Simulation summary

crystal & symmetry & system & theory & remark & result & experimental value \\
\hline
K$_4$NiP$_2$ & No. 166 & - & HSE06 & not the ground state & maximum local spin moment 1.173 Bohr magnetons & - \\
Nb2Ru7Co & P3m1 & - & PBEsol & - & computed E$_g$ 0.0 eV & - \\
CsRbNiC$_2$ & No. 187 & - & HISS+SOC & doubtful & m$_h$* (harmonic average over directions) 0.623 m₀ & - \\
Hf$_5$Co & No. 65 & - & HSE06 & - & E$_{form}$ 0.1 eV per atom & - \\
CuAl6 & C2/m & - & r2SCAN & - & electronic density of states near the Fermi level (within about 0.2 eV) 0.318 states/eV per atom & - \\
CFN & No. 129 & - & OFR2 & doubtful: it includes the strain energy of another functional's geometry & E$_{form}$ 0.0 eV per atom & - \\
PbSi$_8$C & No. 160 & - & PBEsol & - & E$_{form}$ 0.4 eV per atom & - \\
In$_3$Bi$_6$SbAs$_2$ & No. 12 & - & LAK & - & computed E$_g$ 0.0 eV & - \\
Nb$_8$AlCo$_3$Mo$_4$ & No. 221 & - & MACE-MPA-0 (machine-learned potential) & - & shear modulus (VRH average) 64.75 GPa; VRH-averaged elastic modulus E 175.8 GPa; stiffness matrix element C11 282.2 GPa; stiffness matrix element C12 167.0 GPa; stiffness matrix element C44 69.98 GPa; Voigt-Reuss-Hill Poisson ratio ν$_{VRH}$ 0.357 & - \\
C$_6$H$_2$B$_2$Cl$_2$O$_4$ & No. 2 & under 2 GPa pressure & r2SCAN+D3(BJ) & without LO-TO splitting & highest-frequency Γ mode without LO–TO splitting 3279 cm^-1 & - \\
SbGaO3 & Pnma & - & PBEsol & - & computed minimum vertical band gap 2.189 eV & - \\
Ge$_6$S$_3$Se$_2$Te & No. 8 & +2.4% equibiaxial strain in (001), other strain components zero & PBEsol & doubtful & m$_h$* (harmonic average over directions) 0.307 m₀ & - \\
kyanite (Al$_2$SiO$_5$) & - & - & G0W0+BSE & - & refractive index at 589 nm including excitonic effects 1.694 & refractive index = 1.722 (kyanite, triclinic, at 589 nm, single value for biaxial crystal) \\
AlB$_2$N$_2$P & No. 156 & - & PET-MAD-S 1.6 (machine-learned potential) & - & shear modulus (VRH average) 139.9 GPa; VRH-averaged elastic modulus E 344.2 GPa; stiffness matrix element C11 376.3 GPa; stiffness matrix element C12 153.2 GPa; stiffness matrix element C13 74.23 GPa; stiffness matrix element C33 565.0 GPa & - \\
MnCo2Pb & Fm-3m & +1.5% uniaxial strain along [001] & LDA & - & electronic density of states near the Fermi level (within about 0.2 eV) 0.380 states/eV per atom; mean Fermi velocity ⟨v$_F$⟩ 5.025 10⁵ m/s; degree of spin polarisation around E$_F$ 62.86 %; maximum local spin moment 3.066 Bohr magnetons & - \\
K$_2$YAsO$_4$ & No. 10 & - & r2SCAN & - & strong optical absorption onset E$_{onset}$ at 10 μm⁻¹ 3.878 eV; optical reflectivity at a wavelength of 589 nm 16.10 %; refractive index at 589 nm 2.341; extinction coefficient k at 589 nm 0.001; refractive index at 193 nm 2.392; extinction coefficient k at 193 nm 1.560 & - \\